Relaxed structures from a DFT study of C on Te's site in Mg3CdTe4 (P-43m)

They can include metastable forms and reference structures, such as a clean host or a free molecule. Learned potentials proposed many of the starting structures, and made any amorphous part.

A periodic cell (CCd6Mg18Te23, charge -2), relaxed in r2SCAN+rVV10:
48
Lattice="6.4584 -6.4584 6.4584 6.4584 -6.4584 -6.4584 6.4584 12.9167 0" pbc="T T T"
Cd 6.938 -6.015 -5.989
Te 11.201 -1.716 -4.868
Te 11.37 4.915 -4.896
C 8.175 -4.75 -4.742
Mg 9.318 -6.072 -3.605
Mg 6.846 -3.604 -3.614
Mg 12.921 3.291 -3.253
Mg 12.865 -3.247 -3.236
Mg 9.664 -0.05 -3.241
Mg 6.411 3.183 -3.196
Mg 9.751 6.459 -3.245
Te 8.154 -8.013 -1.729
Te 11.21 -4.878 -1.708
Te 4.905 -4.766 -1.727
Te 8.043 -1.716 -1.713
Te 14.553 -1.64 -1.655
Te 11.278 1.637 -1.664
Te 8.089 4.824 -1.651
Te 4.73 1.667 -1.565
Te 11.382 -11.344 -1.541
Te 1.575 -1.539 -1.547
Mg 9.741 -9.637 -0.074
Cd 12.852 -6.521 -0.061
Cd 6.476 -6.445 -0.065
Mg 3.27 -3.192 -0.072
Cd 6.392 -0.086 -0.065
Mg 9.672 -3.249 -0.046
Mg 16.173 -3.191 0.044
Cd 12.932 0.019 0.005
Mg 9.674 3.212 0.012
Cd 6.424 6.421 0.04
Mg 2.852 2.835 0.374
Te 14.518 -4.838 1.611
Te 11.273 -1.64 1.627
Te 8.062 1.581 1.619
Te 14.575 1.678 1.627
Te 11.288 4.833 1.627
Te 8.115 8.098 1.617
Te 11.352 -8.181 1.687
Te 8.091 -4.828 1.656
Te 4.727 -1.575 1.685
Mg 9.716 -6.52 3.249
Mg 6.394 -3.205 3.249
Mg 9.64 -0.053 3.272
Mg 12.954 3.281 3.275
Mg 9.742 6.512 3.269
Te 11.27 1.631 4.822
Te 8.13 -1.743 4.897

A periodic cell (CCd6Mg18Te23, atomic moments summing to 1 μB), relaxed in r2SCAN+rVV10:
48
Lattice="6.4584 -6.4584 6.4584 6.4584 -6.4584 -6.4584 6.4584 12.9167 0" pbc="T T T"
Cd 6.557 -6.045 -6.067
C 8.122 -4.857 -4.874
Te 11.258 -1.712 -4.811
Te 11.317 4.907 -4.837
Mg 9.583 -6.112 -3.579
Mg 6.611 -3.573 -3.604
Mg 9.68 -0.02 -3.251
Mg 12.937 3.27 -3.264
Mg 6.406 3.21 -3.194
Mg 9.657 6.481 -3.245
Te 8.133 -7.898 -1.83
Te 8.077 -1.824 -1.826
Te 4.873 -4.793 -1.728
Te 11.269 -4.837 -1.707
Te 11.287 1.648 -1.667
Te 11.299 -11.267 -1.562
Te 14.55 -1.616 -1.615
Te 8.09 4.805 -1.639
Te 1.553 -1.457 -1.454
Te 4.784 1.611 -1.541
Mg 9.64 -9.56 -0.103
Cd 12.894 -6.496 -0.054
Mg 3.256 -3.195 -0.051
Cd 6.509 -0.142 -0.117
Cd 6.462 -6.449 -0.039
Mg 9.684 -3.255 -0.032
Mg 16.151 -3.2 0.027
Cd 12.91 0.044 0.03
Mg 9.685 3.197 0.021
Cd 6.445 6.416 0.014
Mg 3.113 2.885 0.36
Te 11.317 -8.157 1.635
Te 8.097 -4.835 1.648
Te 14.509 -4.826 1.63
Te 4.803 -1.582 1.639
Te 11.262 -1.645 1.629
Te 8.111 1.511 1.625
Te 14.54 1.746 1.633
Te 11.294 4.837 1.624
Te 8.123 8.084 1.613
Mg 6.514 3.204 3.214
Mg 9.698 -6.5 3.271
Mg 6.447 -3.213 3.267
Mg 9.67 -0.1 3.328
Mg 12.915 3.315 3.325
Mg 9.72 6.469 3.259
Te 11.27 1.625 4.85
Te 8.148 -1.817 5.001

A periodic cell (CCd6Mg18Te23, charge +2), relaxed in r2SCAN+rVV10 with forces of up to 0.16 eV/Å left:
48
Lattice="6.4584 -6.4584 6.4584 6.4584 -6.4584 -6.4584 6.4584 12.9167 0" pbc="T T T"
Te 11.391 -1.737 -4.717
Te 11.202 4.841 -4.714
C 8.476 -4.128 -4.028
Mg 6.358 -3.763 -3.798
Mg 9.797 0.3 -3.514
Mg 9.409 -5.95 -3.242
Mg 12.962 3.285 -3.183
Mg 9.558 6.516 -3.158
Te 9.022 -2.502 -2.866
Te 8.102 -7.935 -1.692
Te 11.573 -5.091 -1.657
Te 4.843 -4.798 -1.687
Te 11.256 -11.152 -1.633
Te 14.618 -1.549 -1.611
Te 11.284 1.639 -1.648
Te 7.989 4.807 -1.573
Te 4.562 1.706 -1.466
Mg 10.015 -3.47 -0.117
Mg 3.268 -3.152 -0.064
Mg 9.601 -9.554 0.003
Cd 12.906 -0.013 0.014
Mg 9.697 3.253 -0.014
Cd 12.872 6.453 -0.01
Cd 6.52 6.611 -0.003
Cd 13 -6.697 0.105
Mg 16.057 -3.204 0.072
Cd 6.028 0.364 0.436
Mg 2.845 3.011 0.499
Te 8.072 -4.697 1.493
Te 11.222 -1.649 1.587
Te 8.209 1.553 1.635
Te 14.51 1.664 1.606
Te 11.252 4.848 1.649
Te 8.121 8.196 1.619
Te 11.249 -8.123 1.748
Te 14.364 -4.747 1.662
Te 4.585 -1.532 1.783
Mg 9.581 -6.361 3.195
Mg 6.46 -3.12 3.188
Mg 12.833 3.172 3.212
Mg 9.689 6.543 3.197
Mg 9.668 -0.135 3.339
Mg 12.726 -3.207 3.351
Mg 6.68 3.134 3.359
Te 14.503 4.822 4.76
Te 11.182 1.627 4.892
Te 8.17 -1.827 4.971
Cd 12.446 6.077 6.079

A periodic cell (CCd6Mg18Te23, charge +2, atomic moments summing to 1 μB), relaxed in r2SCAN+rVV10 with forces of up to 0.21 eV/Å left:
48
Lattice="6.4584 -6.4584 6.4584 6.4584 -6.4584 -6.4584 6.4584 12.9167 0" pbc="T T T"
Te 11.22 4.843 -4.752
Te 8.013 1.561 -4.686
C 8.441 -4.011 -4.016
Mg 6.241 -3.692 -3.72
Mg 10.009 0.102 -3.498
Mg 9.445 -5.931 -3.28
Mg 12.954 3.269 -3.221
Mg 9.587 6.535 -3.237
Mg 6.355 3.212 -3.116
Te 8.592 -2.561 -2.549
Te 8.071 -7.876 -1.759
Te 11.204 -11.154 -1.657
Te 11.503 -4.913 -1.656
Te 4.792 -4.789 -1.663
Te 8.109 4.796 -1.681
Te 14.642 -1.607 -1.574
Te 11.32 1.625 -1.635
Te 4.591 1.703 -1.49
Mg 9.558 -9.526 -0.062
Cd 6.558 6.522 -0.112
Mg 3.233 -3.153 -0.008
Cd 12.931 -0.032 0.004
Mg 9.697 3.231 -0.031
Cd 12.832 6.44 -0.015
Cd 12.986 -6.586 0.053
Mg 9.944 -3.533 0.122
Mg 16.068 -3.29 0.11
Cd 6.112 0.345 0.361
Mg 3.02 3.137 0.533
Te 5.062 4.772 1.549
Te 7.99 -4.765 1.603
Te 11.26 -1.658 1.63
Te 14.513 1.698 1.572
Te 11.226 4.846 1.641
Te 8.094 8.159 1.594
Te 11.214 -8.091 1.658
Te 8.222 1.545 1.657
Te 4.607 -1.488 1.765
Mg 9.598 -6.406 3.237
Mg 6.423 -3.101 3.239
Mg 12.832 3.187 3.189
Mg 9.639 6.519 3.194
Mg 6.645 3.243 3.263
Mg 9.693 -0.137 3.371
Te 14.507 4.806 4.776
Te 11.222 1.645 4.864
Te 8.149 -1.82 5.002
Cd 12.431 6.085 6.036

A periodic cell (CCd6Mg18Te23, charge +4), relaxed in r2SCAN+rVV10 with forces of up to 0.21 eV/Å left:
48
Lattice="6.4584 -6.4584 6.4584 6.4584 -6.4584 -6.4584 6.4584 12.9167 0" pbc="T T T"
Te 8.189 1.484 -4.888
Te 11.229 4.919 -4.748
Te 10.934 -2.649 -4.499
Mg 9.737 -0.23 -3.323
Mg 6.619 3.173 -3.349
Mg 9.529 6.53 -3.273
Mg 12.839 3.283 -3.212
Mg 9.592 -6.122 -3.131
C 9.831 -3.949 -3.086
Mg 5.927 -3.064 -3.008
Te 8.496 -2.517 -2.059
Te 4.996 1.388 -1.931
Te 11.217 1.519 -1.781
Te 11.162 -11.138 -1.725
Te 8.001 -7.891 -1.742
Te 14.676 -1.531 -1.569
Te 8.071 4.764 -1.633
Te 11.43 -4.54 -1.498
Te 11.03 8.1 -1.51
Mg 3.562 3.274 -0.623
Cd 6.819 6.867 -0.392
Cd 12.884 0.046 -0.079
Mg 9.793 3.218 -0.112
Mg 15.926 3.281 -0.135
Cd 12.808 6.486 -0.026
Cd 13.032 -6.698 0.126
Mg 16.169 -3.181 0.077
Mg 9.558 9.8 0.135
Mg 9.776 -3.267 0.395
Cd 6.106 0.422 0.403
Te 11.118 -8.113 1.517
Te 8.293 1.566 1.553
Te 14.458 1.692 1.563
Te 11.244 4.825 1.583
Te 7.937 -4.813 1.658
Te 11.421 -1.583 1.719
Te 8.019 8.134 1.709
Te 4.63 -1.427 1.761
Mg 9.495 -6.512 3.139
Mg 9.696 6.476 3.144
Mg 6.356 -3.145 3.164
Mg 9.778 -0.022 3.247
Mg 12.862 3.258 3.165
Mg 6.921 3.154 3.322
Te 8.085 -1.655 4.733
Te 11.223 1.711 4.824
Te 14.479 4.83 4.841
Cd 12.399 6.174 6.027

A periodic cell (CCd6Mg18Te23, charge -1, atomic moments summing to 0.5 μB), relaxed in r2SCAN+rVV10 with forces of up to 0.13 eV/Å left:
48
Lattice="6.4584 -6.4584 6.4584 6.4584 -6.4584 -6.4584 6.4584 12.9167 0" pbc="T T T"
Cd 6.776 -6.147 -5.946
C 8.081 -4.779 -4.797
Te 11.25 -1.685 -4.816
Te 11.315 4.87 -4.849
Mg 9.444 -6.128 -3.753
Mg 6.752 -3.476 -3.693
Mg 12.944 3.271 -3.251
Mg 9.668 -0.006 -3.241
Mg 6.381 3.185 -3.162
Mg 9.708 6.482 -3.241
Te 8.163 -7.946 -1.814
Te 11.192 -4.884 -1.775
Te 4.928 -4.752 -1.784
Te 8.06 -1.734 -1.762
Te 11.288 1.646 -1.654
Te 14.558 -1.622 -1.638
Te 8.094 4.808 -1.643
Te 11.387 -11.336 -1.496
Te 1.561 -1.536 -1.498
Te 4.716 1.65 -1.495
Mg 9.697 -9.592 -0.111
Cd 12.838 -6.489 -0.081
Cd 6.478 -6.431 -0.096
Mg 9.676 -3.263 -0.068
Mg 3.285 -3.223 -0.09
Cd 6.45 -0.108 -0.078
Mg 16.145 -3.213 0.03
Cd 12.918 0.023 0.028
Mg 9.684 3.204 0.034
Cd 6.454 6.428 0.026
Mg 2.977 2.91 0.474
Te 8.091 -4.826 1.643
Te 14.48 -4.828 1.619
Te 11.26 -1.664 1.627
Te 8.09 1.545 1.638
Te 14.564 1.712 1.619
Te 11.31 4.85 1.613
Te 8.145 8.088 1.623
Te 11.285 -8.113 1.654
Te 4.791 -1.629 1.653
Mg 6.464 3.206 3.235
Mg 9.673 -6.49 3.29
Mg 6.437 -3.233 3.289
Mg 9.655 -0.096 3.311
Mg 12.938 3.291 3.286
Mg 9.767 6.496 3.28
Te 11.272 1.622 4.834
Te 8.138 -1.777 4.981

A periodic cell (CCd6Mg18Te23, charge +1, atomic moments summing to 0.5 μB), relaxed in r2SCAN+rVV10 with forces of up to 0.15 eV/Å left:
48
Lattice="6.4584 -6.4584 6.4584 6.4584 -6.4584 -6.4584 6.4584 12.9167 0" pbc="T T T"
Te 11.253 4.821 -4.775
Te 8.034 1.578 -4.705
C 8.559 -3.965 -3.947
Mg 6.393 -3.624 -3.649
Mg 9.853 -0.059 -3.409
Mg 9.62 6.521 -3.257
Mg 9.371 -5.859 -3.182
Mg 12.95 3.227 -3.212
Mg 6.342 3.194 -3.145
Te 8.567 -2.426 -2.405
Te 11.221 -11.168 -1.666
Te 8.067 -7.933 -1.724
Te 4.818 -4.799 -1.685
Te 11.276 1.587 -1.669
Te 8.11 4.797 -1.712
Te 11.506 -4.924 -1.62
Te 14.626 -1.616 -1.586
Te 4.577 1.738 -1.473
Mg 9.689 3.215 -0.057
Cd 6.555 6.513 -0.12
Mg 9.583 -9.553 -0.039
Mg 9.807 -3.446 -0.034
Mg 3.28 -3.154 -0.008
Cd 12.88 -0.052 -0.009
Cd 12.851 6.45 -0.005
Cd 13.003 -6.585 0.053
Mg 16.077 -3.299 0.086
Cd 6.086 0.34 0.355
Mg 2.935 3.227 0.613
Te 5.066 4.808 1.541
Te 8.019 -4.787 1.617
Te 11.226 -1.694 1.603
Te 8.203 1.557 1.646
Te 14.505 1.66 1.559
Te 11.219 4.833 1.624
Te 8.112 8.158 1.577
Te 11.252 -8.121 1.665
Te 4.595 -1.48 1.791
Mg 9.654 -6.401 3.233
Mg 6.435 -3.103 3.211
Mg 12.852 3.191 3.167
Mg 9.636 6.506 3.19
Mg 9.696 -0.13 3.33
Mg 6.587 3.236 3.26
Te 11.238 1.646 4.831
Te 14.543 4.793 4.76
Te 8.157 -1.801 4.96
Cd 12.473 6.085 6.026

A periodic cell (CCd6Mg18Te23, charge +3, atomic moments summing to 0.5 μB), relaxed in r2SCAN+rVV10 with forces of up to 0.26 eV/Å left:
48
Lattice="6.4584 -6.4584 6.4584 6.4584 -6.4584 -6.4584 6.4584 12.9167 0" pbc="T T T"
Te 11.225 4.886 -4.773
Te 8.271 1.525 -4.736
Te 10.979 -2.443 -4.527
C 9.428 -3.678 -3.654
Mg 9.558 6.517 -3.271
Mg 9.675 -5.832 -3.181
Mg 9.843 -0.109 -3.22
Mg 12.892 3.353 -3.17
Mg 5.855 -3.052 -2.902
Te 8.45 -2.414 -2.195
Te 4.967 1.387 -1.886
Te 8.09 -7.787 -1.805
Te 11.151 -11.145 -1.737
Te 11.326 1.602 -1.663
Te 14.628 -1.61 -1.608
Te 8.059 4.766 -1.647
Te 11.598 -5.003 -1.372
Te 11.026 8.032 -1.446
Mg 3.563 3.262 -0.531
Cd 6.787 6.848 -0.378
Mg 15.958 3.355 -0.151
Mg 9.756 3.23 -0.062
Cd 12.945 -0.004 -0.015
Cd 12.902 6.463 0.01
Mg 9.885 -3.446 0.098
Mg 16.144 -3.229 0.063
Mg 9.548 9.793 0.132
Cd 13.114 -6.652 0.265
Cd 6.136 0.357 0.396
Te 11.139 -8.131 1.581
Te 7.975 -4.721 1.622
Te 11.34 -1.67 1.61
Te 8.259 1.567 1.601
Te 14.514 1.707 1.563
Te 11.26 4.834 1.599
Te 7.991 8.134 1.719
Te 4.581 -1.419 1.759
Mg 9.487 -6.476 3.106
Mg 13.009 -3.275 3.111
Mg 6.351 -3.1 3.169
Mg 9.729 -0.134 3.226
Mg 12.849 3.216 3.162
Mg 9.664 6.456 3.157
Mg 6.743 2.972 3.46
Te 8.086 -1.708 4.83
Te 11.189 1.65 4.786
Te 14.475 4.823 4.809
Cd 12.406 6.173 6.024

A periodic cell (CCd6Mg18Te23, charge +4), relaxed in r2SCAN+rVV10 with forces of up to 0.10 eV/Å left:
48
Lattice="6.4584 -6.4584 6.4584 6.4584 -6.4584 -6.4584 6.4584 12.9167 0" pbc="T T T"
Te 11.165 4.801 -4.681
C 8.418 -4.297 -4.322
Mg 6.318 -3.849 -3.841
Mg 10.23 0.656 -3.815
Mg 9.256 -6.217 -3.553
Mg 9.582 6.54 -3.168
Te 9.341 -3.05 -3.074
Mg 12.961 3.34 -3.104
Mg 6.32 3.339 -3.028
Te 8.134 -7.902 -1.667
Te 4.873 -4.786 -1.686
Te 11.313 -4.826 -1.729
Te 14.569 -1.496 -1.632
Te 4.587 1.684 -1.561
Te 11.292 1.707 -1.579
Te 8.017 11.211 -1.597
Te 11.252 -11.169 -1.547
Te 8.053 4.852 -1.538
Cd 6.669 6.788 -0.156
Mg 9.582 -9.573 0.023
Mg 3.259 -3.22 -0.035
Cd 12.946 0.067 0.008
Cd 12.833 6.42 -0.025
Mg 15.969 -3.127 0.063
Mg 9.687 3.292 0.055
Mg 2.764 2.898 0.211
Cd 13.058 -6.703 0.252
Cd 6.039 0.385 0.381
Mg 10.14 -3.682 0.551
Te 4.816 4.739 1.574
Te 7.973 -4.833 1.662
Te 14.358 -4.73 1.716
Te 4.637 -1.554 1.715
Te 11.306 -1.543 1.68
Te 8.163 1.574 1.652
Te 14.499 1.702 1.657
Te 11.253 4.868 1.685
Te 8.099 8.218 1.704
Te 11.244 -8.127 1.761
Mg 6.378 -3.153 3.236
Mg 12.803 3.189 3.249
Mg 6.7 3.282 3.24
Mg 9.716 6.566 3.225
Mg 9.529 -6.492 3.296
Mg 9.658 -0.071 3.355
Te 8.052 -1.719 4.913
Te 11.121 1.671 4.948
Cd 12.421 6.037 6.131

A periodic cell (CCd6Mg18Te23, charge +3, atomic moments summing to 0.5 μB), relaxed in r2SCAN+rVV10 with forces of up to 0.15 eV/Å left:
48
Lattice="6.4584 -6.4584 6.4584 6.4584 -6.4584 -6.4584 6.4584 12.9167 0" pbc="T T T"
Te 11.171 4.825 -4.698
C 8.405 -4.18 -4.255
Mg 6.298 -3.833 -3.792
Mg 10.172 0.536 -3.705
Mg 9.387 -6.001 -3.355
Te 9.108 -2.604 -3.202
Mg 9.574 6.531 -3.152
Mg 6.352 3.253 -3.08
Mg 12.966 3.35 -3.139
Te 8.125 -7.882 -1.691
Te 11.212 -11.153 -1.6
Te 11.428 -4.972 -1.631
Te 4.833 -4.785 -1.647
Te 14.587 -1.545 -1.617
Te 4.626 1.637 -1.551
Te 11.332 1.703 -1.572
Te 8.027 4.822 -1.548
Cd 6.619 6.783 -0.189
Mg 9.58 -9.541 0.018
Mg 3.247 -3.17 -0.004
Cd 12.954 0.014 0.024
Mg 9.675 3.261 0.048
Cd 12.85 6.435 -0.015
Cd 12.943 -6.652 0.066
Mg 15.978 -3.181 0.102
Mg 2.846 2.876 0.263
Mg 10.11 -3.658 0.358
Cd 6.055 0.346 0.412
Te 7.996 -4.796 1.638
Te 14.511 1.692 1.644
Te 4.919 4.716 1.609
Te 11.267 -8.141 1.742
Te 14.396 -4.829 1.707
Te 11.301 -1.604 1.666
Te 8.176 1.555 1.673
Te 11.242 4.863 1.663
Te 8.081 8.198 1.676
Te 4.6 -1.522 1.786
Mg 9.558 -6.49 3.248
Mg 6.412 -3.127 3.242
Mg 12.809 3.195 3.221
Mg 9.682 6.539 3.212
Mg 9.659 -0.13 3.354
Mg 6.64 3.169 3.352
Te 14.469 4.779 4.837
Te 11.115 1.686 4.888
Te 8.125 -1.794 4.961
Cd 12.399 6.071 6.094

A periodic cell (CCd6Mg18Te23, charge +4), relaxed in HSE06 with forces of up to 0.16 eV/Å left:
48
Lattice="6.4584 -6.4584 6.4584 6.4584 -6.4584 -6.4584 6.4584 12.9167 0" pbc="T T T"
Te 8.178 1.489 -4.882
Te 11.221 4.915 -4.749
Te 10.923 -2.65 -4.486
Mg 9.738 -0.216 -3.322
Mg 6.609 3.175 -3.341
Mg 9.53 6.531 -3.273
Mg 12.842 3.285 -3.215
Mg 9.6 -6.142 -3.133
C 9.824 -3.97 -3.106
Mg 5.917 -3.06 -3.002
Te 8.511 -2.527 -2.084
Te 4.984 1.393 -1.921
Te 11.225 1.522 -1.775
Te 11.165 -11.142 -1.718
Te 8.002 -7.894 -1.738
Te 14.68 -1.533 -1.571
Te 8.079 4.766 -1.639
Te 11.417 -4.513 -1.515
Te 11.028 8.099 -1.509
Mg 3.548 3.269 -0.614
Cd 6.827 6.867 -0.39
Cd 12.89 0.042 -0.073
Mg 9.795 3.221 -0.11
Mg 15.926 3.279 -0.133
Cd 12.811 6.488 -0.025
Cd 13.034 -6.704 0.128
Mg 16.168 -3.186 0.075
Mg 9.553 9.799 0.13
Mg 9.768 -3.26 0.386
Cd 6.108 0.421 0.402
Te 11.114 -8.109 1.521
Te 8.292 1.568 1.558
Te 14.46 1.693 1.567
Te 11.249 4.828 1.585
Te 7.94 -4.807 1.656
Te 11.416 -1.589 1.714
Te 8.026 8.138 1.712
Te 4.635 -1.439 1.756
Mg 9.492 -6.507 3.137
Mg 9.701 6.479 3.146
Mg 6.354 -3.15 3.166
Mg 9.784 -0.023 3.249
Mg 12.865 3.259 3.164
Mg 6.926 3.161 3.318
Te 8.085 -1.656 4.729
Te 11.228 1.711 4.823
Te 14.48 4.833 4.835
Cd 12.403 6.172 6.035

A periodic cell (CCd6Mg18Te23, charge +3, net moment 1 μB), relaxed in HSE06:
48
Lattice="6.4584 -6.4584 6.4584 6.4584 -6.4584 -6.4584 6.4584 12.9167 0" pbc="T T T"
Te 11.22 4.892 -4.775
Te 8.267 1.532 -4.745
Te 10.948 -2.453 -4.509
C 9.41 -3.714 -3.659
Mg 9.556 6.52 -3.269
Mg 9.691 -5.858 -3.164
Mg 9.841 -0.09 -3.219
Mg 12.89 3.358 -3.175
Mg 5.854 -3.052 -2.901
Te 8.464 -2.42 -2.208
Te 4.967 1.389 -1.887
Te 8.089 -7.795 -1.801
Te 11.15 -11.148 -1.737
Te 11.334 1.606 -1.656
Te 14.623 -1.613 -1.61
Te 8.06 4.767 -1.648
Te 11.597 -4.986 -1.373
Te 11.025 8.038 -1.445
Mg 3.573 3.271 -0.543
Cd 6.794 6.85 -0.378
Mg 15.959 3.353 -0.15
Mg 9.758 3.234 -0.058
Cd 12.949 -0.008 -0.009
Cd 12.899 6.466 0.009
Mg 9.88 -3.445 0.1
Mg 16.149 -3.225 0.054
Mg 9.543 9.795 0.13
Cd 13.114 -6.653 0.258
Cd 6.136 0.353 0.394
Te 11.142 -8.129 1.584
Te 7.977 -4.726 1.622
Te 11.338 -1.672 1.612
Te 8.253 1.571 1.605
Te 14.514 1.707 1.565
Te 11.263 4.84 1.602
Te 7.996 8.137 1.72
Te 4.585 -1.431 1.761
Mg 9.488 -6.479 3.105
Mg 13.007 -3.275 3.111
Mg 6.352 -3.107 3.17
Mg 9.733 -0.13 3.225
Mg 12.853 3.219 3.162
Mg 9.662 6.455 3.16
Mg 6.736 2.979 3.456
Te 8.09 -1.709 4.822
Te 11.197 1.649 4.784
Te 14.472 4.828 4.808
Cd 12.409 6.178 6.028

A periodic cell (CCd6Mg18Te23, charge +2, net moment 2 μB), relaxed in HSE06 with forces of up to 0.23 eV/Å left:
48
Lattice="6.4584 -6.4584 6.4584 6.4584 -6.4584 -6.4584 6.4584 12.9167 0" pbc="T T T"
Te 11.219 4.836 -4.759
Te 8.013 1.564 -4.703
C 8.461 -4.009 -4.013
Mg 6.247 -3.678 -3.709
Mg 10.009 0.113 -3.503
Mg 9.459 -5.941 -3.269
Mg 12.955 3.268 -3.225
Mg 9.584 6.528 -3.242
Mg 6.358 3.206 -3.115
Te 8.63 -2.572 -2.561
Te 8.068 -7.874 -1.762
Te 11.204 -11.155 -1.655
Te 11.493 -4.902 -1.66
Te 8.099 4.797 -1.675
Te 11.242 8.12 -1.667
Te 14.636 -1.612 -1.577
Te 11.323 1.627 -1.635
Te 4.588 1.718 -1.49
Mg 9.554 -9.527 -0.066
Cd 6.547 6.512 -0.099
Cd 12.979 -6.58 0.044
Mg 3.232 -3.149 -0.004
Cd 12.93 -0.033 0.005
Mg 9.697 3.23 -0.031
Cd 12.836 6.448 -0.018
Mg 9.945 -3.537 0.13
Mg 16.073 -3.291 0.104
Cd 6.077 0.382 0.393
Mg 3.03 3.149 0.521
Te 11.213 -8.09 1.647
Te 7.995 -4.77 1.61
Te 11.269 -1.666 1.634
Te 14.509 1.697 1.572
Te 5.053 4.766 1.565
Te 11.23 4.846 1.635
Te 8.09 8.152 1.592
Te 8.22 1.542 1.659
Te 4.61 -1.484 1.778
Mg 9.602 -6.404 3.238
Mg 6.424 -3.103 3.24
Mg 12.83 3.186 3.19
Mg 9.641 6.517 3.195
Mg 6.646 3.237 3.26
Mg 9.697 -0.141 3.37
Te 14.504 4.805 4.77
Te 11.226 1.633 4.865
Te 8.146 -1.814 5.002
Cd 12.423 6.077 6.025

A periodic cell (CCd6Mg18Te23, charge +1, net moment 1 μB), relaxed in HSE06 with forces of up to 0.13 eV/Å left:
48
Lattice="6.4584 -6.4584 6.4584 6.4584 -6.4584 -6.4584 6.4584 12.9167 0" pbc="T T T"
Te 11.246 4.82 -4.781
Te 8.038 1.579 -4.719
C 8.57 -3.977 -3.957
Mg 6.4 -3.608 -3.638
Mg 9.861 -0.045 -3.412
Mg 9.613 6.515 -3.257
Mg 9.377 -5.865 -3.171
Mg 12.951 3.229 -3.218
Mg 6.343 3.185 -3.146
Te 8.632 -2.446 -2.424
Te 11.219 -11.175 -1.669
Te 8.068 -7.935 -1.729
Te 4.814 -4.805 -1.692
Te 11.285 1.593 -1.667
Te 8.098 4.793 -1.706
Te 11.501 -4.918 -1.623
Te 14.62 -1.62 -1.59
Te 4.569 1.758 -1.473
Mg 9.69 3.215 -0.056
Cd 6.547 6.504 -0.109
Mg 9.581 -9.557 -0.045
Cd 12.992 -6.576 0.05
Mg 9.816 -3.453 -0.02
Mg 3.281 -3.152 -0.004
Cd 12.884 -0.052 -0.007
Cd 12.855 6.451 -0.009
Mg 16.08 -3.298 0.082
Cd 6.046 0.374 0.385
Mg 2.935 3.239 0.605
Te 8.021 -4.792 1.623
Te 11.236 -1.697 1.609
Te 8.195 1.558 1.646
Te 14.507 1.661 1.559
Te 5.055 4.807 1.552
Te 11.225 4.833 1.623
Te 8.109 8.151 1.575
Te 11.247 -8.122 1.655
Te 4.59 -1.477 1.807
Mg 9.661 -6.397 3.235
Mg 6.433 -3.102 3.213
Mg 12.85 3.187 3.169
Mg 9.636 6.502 3.191
Mg 9.698 -0.129 3.328
Mg 6.584 3.232 3.256
Te 11.24 1.637 4.836
Te 14.541 4.792 4.751
Te 8.151 -1.787 4.961
Cd 12.465 6.073 6.014

A periodic cell (CCd6Mg18Te23, net moment 2 μB), relaxed in HSE06 with forces of up to 0.11 eV/Å left:
48
Lattice="6.4584 -6.4584 6.4584 6.4584 -6.4584 -6.4584 6.4584 12.9167 0" pbc="T T T"
Cd 6.56 -6.055 -6.08
C 8.117 -4.856 -4.872
Te 11.264 -1.718 -4.819
Te 11.311 4.92 -4.834
Mg 9.581 -6.123 -3.581
Mg 6.601 -3.565 -3.597
Mg 9.683 -0.028 -3.252
Mg 12.937 3.274 -3.265
Mg 6.409 3.207 -3.193
Mg 9.646 6.486 -3.238
Te 8.129 -7.899 -1.823
Te 8.074 -1.821 -1.821
Te 11.268 -4.853 -1.711
Te 4.867 -4.792 -1.725
Te 11.292 1.642 -1.671
Te 11.305 -11.256 -1.555
Te 14.553 -1.612 -1.619
Te 8.088 4.804 -1.628
Te 1.559 -1.458 -1.453
Te 4.787 1.596 -1.547
Mg 9.637 -9.559 -0.099
Cd 6.507 -0.144 -0.113
Cd 12.896 -6.501 -0.047
Cd 6.461 -6.441 -0.043
Mg 9.687 -3.261 -0.037
Mg 3.251 -3.189 -0.05
Mg 16.154 -3.196 0.027
Cd 12.911 0.042 0.031
Mg 9.69 3.192 0.022
Cd 6.445 6.421 0.016
Mg 3.116 2.885 0.349
Te 11.309 -8.151 1.636
Te 8.095 -4.834 1.645
Te 14.516 -4.829 1.628
Te 4.806 -1.588 1.637
Te 11.264 -1.649 1.627
Te 8.105 1.512 1.621
Te 14.534 1.748 1.634
Te 11.298 4.839 1.625
Te 8.123 8.088 1.614
Mg 6.514 3.201 3.218
Mg 9.689 -6.502 3.27
Mg 6.453 -3.21 3.263
Mg 9.672 -0.095 3.324
Mg 12.92 3.32 3.329
Mg 9.723 6.474 3.259
Te 11.273 1.629 4.853
Te 8.149 -1.811 4.997

A periodic cell (CCd6Mg18Te23, charge -1, net moment 1 μB), relaxed in HSE06:
48
Lattice="6.4584 -6.4584 6.4584 6.4584 -6.4584 -6.4584 6.4584 12.9167 0" pbc="T T T"
Cd 6.765 -6.16 -5.938
C 8.084 -4.784 -4.806
Te 11.257 -1.675 -4.809
Te 11.313 4.864 -4.84
Mg 9.446 -6.134 -3.754
Mg 6.752 -3.473 -3.705
Mg 9.667 -0.005 -3.237
Mg 6.381 3.185 -3.161
Mg 12.944 3.262 -3.249
Mg 9.703 6.482 -3.24
Te 8.155 -7.946 -1.813
Te 11.191 -4.877 -1.773
Te 4.935 -4.761 -1.785
Te 8.057 -1.733 -1.762
Te 14.557 -1.622 -1.634
Te 11.292 1.642 -1.647
Te 8.092 4.811 -1.638
Te 11.385 -11.328 -1.493
Te 1.571 -1.538 -1.499
Te 4.714 1.648 -1.488
Mg 9.692 -9.593 -0.107
Cd 12.836 -6.481 -0.084
Cd 6.478 -6.434 -0.093
Mg 9.675 -3.259 -0.066
Mg 3.289 -3.228 -0.09
Cd 6.454 -0.103 -0.081
Mg 16.145 -3.215 0.027
Cd 12.918 0.018 0.028
Mg 9.685 3.205 0.031
Cd 6.453 6.429 0.023
Mg 2.982 2.924 0.483
Te 11.29 -8.108 1.641
Te 8.087 -4.828 1.637
Te 14.483 -4.828 1.621
Te 11.263 -1.663 1.627
Te 4.797 -1.625 1.638
Te 8.091 1.546 1.637
Te 14.555 1.709 1.617
Te 11.31 4.851 1.61
Te 8.143 8.081 1.619
Mg 6.465 3.206 3.235
Mg 9.677 -6.487 3.285
Mg 6.436 -3.231 3.285
Mg 9.656 -0.095 3.311
Mg 12.935 3.293 3.287
Mg 9.767 6.495 3.283
Te 11.276 1.621 4.836
Te 8.129 -1.775 4.986
